When an O atom (bonded to 1 In and 2 Ga at 1.83 to 2.21 Å) in a-In–Ga–Zn–O with cation ratio In:Ga:Zn = 1:2:1 (quenched sample no. 5, free of defects) is calculated with LAK on r2SCAN geometries (remark: such values missed their lab check; a learned potential made the glass), the ¹⁷O quadrupolar coupling constant C_Q is 4.14 MHz.